Within r2SCAN meta-GGA, Rh5Sc6Ge (#71) is found to have a wavelength (dip in reflectance) of 480 nm and a reflectance (dip in reflectance) of 29 %. Within r2SCAN meta-GGA, D022-Ga3Ti is found to have a wavelength (dip in reflectance) of 390 nm and a reflectance (dip in reflectance) of 53 %. Within r²SCAN+rVV10, BaGaBi3 (Pmn21) is found to have a wavelength (dip in reflectance) of 600 nm and a reflectance (dip in reflectance) of 49 %. Within r2SCAN meta-GGA, Mg2Ag3Al (Cmmm) is found to have a wavelength (dip in reflectance) of 740 nm and a reflectance (dip in reflectance) of 57 %. Within r2SCAN meta-GGA, AlZn2Au4Mg (#166) is found to have a wavelength (dip in reflectance) of 650 nm and a reflectance (dip in reflectance) of 72 %. Within r2SCAN meta-GGA, La2AuGaAl6 (P4mm) is found to have a wavelength (dip in reflectance) of 460 nm and a reflectance (dip in reflectance) of 56 %. Within r2SCAN meta-GGA, Au8Zr (#139) is found to have a wavelength (dip in reflectance) of 530 nm and a reflectance (dip in reflectance) of 38 %. RhPtTe3 (#166) was studied in r²SCAN+rVV10, where its wavelength (dip in reflectance) equals 690 nm and its reflectance (dip in reflectance) equals 54 %. Ga2ZnRu4Sc (#123) was studied in r2SCAN meta-GGA, where its wavelength (dip in reflectance) equals 560 nm and its reflectance (dip in reflectance) equals 38 %. Au6Y2Ca (#191) was studied in r2SCAN meta-GGA, where its wavelength (dip in reflectance) equals 390 nm and its reflectance (dip in reflectance) equals 27 %. Within r2SCAN meta-GGA, RhMgSr (#139) is found to have a wavelength (dip in reflectance) of 460 nm and a reflectance (dip in reflectance) of 43 %. Within r2SCAN meta-GGA, RuCrVSi (#216) is found to have a wavelength (dip in reflectance) of 400 nm and a reflectance (dip in reflectance) of 58 %. Within r2SCAN meta-GGA, Zn2FrF6 (#162) is found to have a wavelength (dip in reflectance) of 650 nm and a reflectance (dip in reflectance) of 11 %. Within r²SCAN+rVV10, La6GeSe5 (C2/m) is found to have a wavelength (dip in reflectance) of 460 nm and a reflectance (dip in reflectance) of 19 %. Within r2SCAN meta-GGA, InScY (#194) is found to have a wavelength (dip in reflectance) of 460 nm and a reflectance (dip in reflectance) of 42 %. Within r2SCAN meta-GGA, Pt5RhW2 (#38) is found to have a wavelength (dip in reflectance) of 520 nm and a reflectance (dip in reflectance) of 58 %. Within r2SCAN meta-GGA, Hf2RuRh (Pmma) is found to have a wavelength (dip in reflectance) of 450 nm and a reflectance (dip in reflectance) of 38 %. Within r²SCAN+rVV10, TlHgAuTe2 (P2/c) is found to have a wavelength (dip in reflectance) of 580 nm and a reflectance (dip in reflectance) of 40 %. Within r2SCAN meta-GGA, HfZnIn (P-6m2) is found to have a wavelength (dip in reflectance) of 480 nm and a reflectance (dip in reflectance) of 45 %. columbium was studied in r2SCAN meta-GGA, where its wavelength (dip in reflectance) equals 550 nm and its reflectance (dip in reflectance) equals 54 %. Within r2SCAN meta-GGA, Sc4RuPd3 (P4/mmm) is found to have a wavelength (dip in reflectance) of 410 nm and a reflectance (dip in reflectance) of 32 %. Within r2SCAN meta-GGA, AlPtPdZr (#216) is found to have a wavelength (dip in reflectance) of 440 nm and a reflectance (dip in reflectance) of 28 %. Within r2SCAN meta-GGA, AgCu5BaP2 (#123) is found to have a wavelength (dip in reflectance) of 440 nm and a reflectance (dip in reflectance) of 35 %. InFe4Ti5 (#123) was studied in r2SCAN meta-GGA, where its wavelength (dip in reflectance) equals 440 nm and its reflectance (dip in reflectance) equals 47 %. Within r2SCAN meta-GGA, PdRu3Zr4 (#47) is found to have a wavelength (dip in reflectance) of 440 nm and a reflectance (dip in reflectance) of 45 %. Cu2CsSe2 (#139) was studied in r2SCAN meta-GGA, where its wavelength (dip in reflectance) equals 490 nm and its reflectance (dip in reflectance) equals 9 %. SnRhCoSc (#216) was studied in r2SCAN meta-GGA, where its wavelength (dip in reflectance) equals 610 nm and its reflectance (dip in reflectance) equals 43 %. Within r2SCAN meta-GGA, TaGeSi (#129) is found to have a wavelength (dip in reflectance) of 720 nm and a reflectance (dip in reflectance) of 36 %. Within r2SCAN meta-GGA, Be2YbH6 (#2) is found to have a wavelength (dip in reflectance) of 470 nm and a reflectance (dip in reflectance) of 10 %. Within r2SCAN meta-GGA, Sn3RhSr (#107) is found to have a wavelength (dip in reflectance) of 570 nm and a reflectance (dip in reflectance) of 49 %. BaMgBiSb (I4/mmm) was studied in r²SCAN+rVV10, where its wavelength (dip in reflectance) equals 700 nm and its reflectance (dip in reflectance) equals 19 %. GaTa4C2P (#187) was studied in r2SCAN meta-GGA, where its wavelength (dip in reflectance) equals 540 nm and its reflectance (dip in reflectance) equals 45 %.